First-principles data

Task: estimate the DFT-r2SCAN result for an O atom (bonded to 2 Ga and 1 Zn; 3.37 Å from the defect) at interstitial H (charge -1; as H on metal; nearest metals Zn at 1.7 Å, Zn at 1.8 Å, In at 3.1 Å, In at 3.4 Å and Zn at 3.7 Å) in amorphous InGaZnO4 with a low mass density of 5.24 g cm⁻³ (remark: such values missed their lab check; a learned potential made the glass; the structure isn't a minimum in HSE06; usually not the lowest form at this charge; includes a lasting rearrangement of the glass).
Answer: oxygen-17 quadrupolar coupling C_Q 5.33 MHz and quadrupolar asymmetry 0.47